isolated Ag adatom on the bare NiAl(110) surface by transition-state theory on r2SCAN+rVV10 (remark: this method missed its lab check on barriers) => rate per path of hopping in the easiest direction (25 °C) 6.3e+06 s⁻¹, rate per path of hopping in the easiest direction (100 °C) 7.7e+07 s⁻¹, rate per path of hopping in the easiest direction (250 °C) 1.3e+09 s⁻¹, rate per path of hopping in the easiest direction (400 °C) 6.5e+09 s⁻¹
amorphous In-Ga oxide (In:Ga = 1:5), O atom (bonded to 3 Ga; 2.83 Å from the defect) at an O vacancy holding two H (charge +2; as one H on metal and a hydroxyl; the missing O was bonded to 3 Ga; nearest metals Ga at 1.9 Å, Ga at 1.9 Å, Ga at 3.1 Å, Ga at 3.8 Å and Ga at 3.9 Å) by DFT-r2SCAN (remark: such values missed their lab check; a learned potential made the glass) => quadrupole coupling C_Q of ¹⁷O 3.82 MHz, field-gradient asymmetry η 0.58
amorphous Ga-Zn-O with Ga:Zn = 1:1, Ga atom (bonded to 5 O; 3.38 Å from the defect) at an O vacancy holding two H (charge 0; as two H on metals; the missing O was bonded to 2 Ga and 1 Zn; nearest metals Ga at 1.7 Å, Ga at 2.0 Å, Zn at 2.4 Å, Zn at 3.0 Å and Zn at 3.3 Å) by DFT-r2SCAN (remark: not checked against measurements; a learned potential made the glass; with the core hole its sign may differ) => initial-state Ga 1s binding-energy shift (relative to its element's mean in the defect-free film) -0.47 eV, initial-state Ga 1s binding-energy shift (relative to the same atom without the defect) -0.26 eV
a-InGaZnO (In:Ga:Zn = 1:3:6), O atom (bonded to 4 Zn; 2.88 Å from the defect) at an O vacancy (charge +2; the missing O was bonded to 1 Ga and 3 Zn; nearest metals Zn at 2.0 Å, Zn at 2.5 Å, Zn at 2.8 Å, Zn at 2.8 Å and Ga at 3.0 Å) by DFT-r2SCAN (remark: not checked against measurements; a learned potential made the glass; includes a lasting rearrangement of the glass; without the cell's charged background, about 0.2 eV higher per unit of positive charge; with the core hole its sign may differ) => initial-state O 1s binding-energy shift (relative to its element's mean in the defect-free film) 0.02 eV, initial-state O 1s binding-energy shift (relative to the same atom without the defect) 0.19 eV